DFT results

## La5RuSn2 [Pbam]
r²SCAN results
optical absorption per unit volume of a small spherical particle in water between 400 and 700 nm: 15 μm²/μm³
optical absorption per unit volume of a small spherical particle in water between 700 and 1350 nm: 5.6 μm²/μm³

## Ti₃NbMn₈ [P3m1, trigonal]
r²SCAN results
formation energy per atom: -0.11 eV atom⁻¹